Computed values

Q: What does r²SCAN give for BaCu2In(11-20) surface [No. 166] (slab thickness = 6.7 Å)?
A: The mean NN distance is 2.736 Å, the slab thickness d between the centres of the outermost atoms is 5.014 Å and the shortest interatomic distance d_min is 2.537 Å.

Task: estimate the r²SCAN result for CuGe2Sr2(010) surface [No. 12] (slab thickness = 8.7 Å).
Answer: mean NN distance 2.684 Å, slab thickness d between the centres of the outermost atoms 7.005 Å and shortest interatomic distance d_min 2.368 Å

Task: estimate the r²SCAN result for Au2SiTe4(101) surface [No. 121] (slab thickness = 15.6 Å).
Answer: mean NN distance 2.567 Å, slab thickness d between the centres of the outermost atoms 14.61 Å and shortest interatomic distance d_min 2.485 Å

Task: estimate the HSE06 result for the (010) surface of Hg2Zn3Se3Te2 [Cm] (6.3 Å film).
Answer: mean NN distance 2.511 Å, slab thickness d between the centres of the outermost atoms 4.945 Å and shortest interatomic distance d_min 2.399 Å

Task: estimate the r²SCAN result for Hf2Mo3N6Zr(10-10) surface [No. 189] (slab thickness = 13.2 Å).
Answer: mean NN distance 2.140 Å, slab thickness d between the centres of the outermost atoms 11.98 Å and shortest interatomic distance d_min 2.001 Å

Q: What does r²SCAN give for Ag2Mg3Rh(10-10) surface [No. 164] (slab thickness = 3.9 Å)?
A: The mean NN distance is 2.611 Å, the slab thickness d between the centres of the outermost atoms is 3.490 Å and the shortest interatomic distance d_min is 2.511 Å.

Q: What does r²SCAN give for Al4NiRh2(10-11) surface [No. 166] (slab thickness = 14.1 Å)?
A: The mean NN distance is 2.458 Å, the slab thickness d between the centres of the outermost atoms is 12.96 Å and the shortest interatomic distance d_min is 2.397 Å.

Q: What does HSE06 give for orthorhombic-I O2Zr(010) surface (slab thickness = 5.0 Å)?
A: The mean NN distance is 1.996 Å, the slab thickness d between the centres of the outermost atoms is 4.197 Å and the shortest interatomic distance d_min is 1.938 Å.